Computed values

## ZnNiRhSc (F-43m), neutral antisite Sc on the Zn sublattice (Sc_Zn), 32-atom simulation cell
PBEsol results
density of states N(E) averaged over approximately EF ± 0.4 eV: 0.496 states/eV per atom

## LiI (Fm-3m), Se-for-I substitution (Se_I), 1 out of 27
AM05 results
remark: doubtful: it includes the strain energy of another functional's geometry
substitution energy E_sub: 2.0 eV

## Mg3Ag2Y2 (C2/m)
PBEsol results
V/N: 23 Å³ per atom

## Fe2Mn3Ge3 (P6_3/mcm), Si-for-Ge substitution (Si_Ge), 1 out of 12
PBEsol results
unit-cell edge length a: 6.981 Å
c-axis lattice parameter: 4.770 Å
average distance from the dopant site to its 11 nearest neighbors: 2.501 Å
volume change per atom: -0.923 %

## AgScBaS2Se (110) (Cmcm), film thickness 11.5 Å
r²SCAN results
surface energy per unit area: 0.5 J/m^2

## PtHfSe2Te2 (P-3m1), S-for-Te substitution (S_Te), 1 out of 8
r2SCAN+rVV10+SOC results
density of states N(E) averaged over approximately EF ± 0.4 eV: 0.163 states/eV per atom

## Ti2Y2O5S2 (I4/mmm)
HSE06 results
theoretical electronic band gap: 2.0 eV
experiment: band gap = 1.9 eV

## ordered HgS0.5Se0.5 (110) (I-42d), film thickness 12.7 Å
Stillinger-Weber (force field) results
surface energy per unit area: 0.6 J/m^2

## CsNaPo (P4/nmm)
PET-MAD-S 1.6 (machine-learned potential) results
bulk modulus B: 13 GPa

## Zn3Be2SSe4 (Cm)
PET-MAD-S 1.6+D3(BJ) (machine-learned potential) results
bulk modulus B: 72 GPa

## GaMg (P-1)
HSE06 results
theoretical electronic band gap: 0.0 eV

## CrK3O8 (I-42m)
LDA+U results
largest local spin magnetic moment μ_spin: 1.239 μ_B

## Cu2BaTe2 (010) (Pnma), film thickness 4.4 Å
HSE06 results
mean nearest-neighbour (NN) spacing: 2.693 Å
slab thickness between the outermost nuclei: 3.056 Å
shortest nearest-neighbor distance: 2.559 Å

## CaGeO3 (C2/c), (001) surface, 5.4 Å film
PBEsol results
surface energy per unit area: 0.8 J/m^2

## Ni2PtMo (100) (I-4m2), film thickness 7.3 Å
SevenNet-0 (machine-learned potential) results
surface energy per unit area: 2.1 J/m^2

## BaZnSe2 (P42/m)
PBEsol results
bulk modulus B: 26 GPa

## CaRuZn (C2/m)
r2SCAN+SOC results
density of states N(E) averaged over approximately EF ± 0.4 eV: 0.576 states/eV per atom

## Nb4Pt (Fmmm)
r²SCAN results
ΔEf: -0.2 eV/atom

## BiSrLi (P4/nmm)
PET-OMAD-S (machine-learned potential) results
remark: without LO-TO splitting
highest phonon wavenumber at q = 0 (without LO–TO splitting): 341 cm-1

## AlGaSc (Pnma)
PBEsol results
frequency of the lowest Γ-point optical mode (negative values denote imaginary frequencies): 80.76 cm-1

## Ir2K3O6 (R-3), Na-for-K substitution (Na_K), 1 out of 12
LDA results
remark: doubtful: it includes the strain energy of another functional's geometry
substitution energy E_sub: 0.5 eV

## Al3Ga4Sb7 (P1), neutral antisite Al on the Ga sublattice (Al_Ga) (site 2 of 2), 28 atoms per supercell, pure elements as reference
LDA results
remark: doubtful: it includes the strain energy of another functional's geometry
formation energy E_f: -0.1 eV

## Y3Ag2Al7 (C2/m), Zn substituting for Al (6-fold site), 1 in 21
r²SCAN results
density of states N(E) averaged over approximately EF ± 0.4 eV: 0.363 states/eV per atom

## Co3Sn4 (R-3m), (10-11) surface, 10.3 Å film
r²SCAN results
density of states N(E) averaged over approximately EF ± 0.2 eV: 0.887 states/eV per atom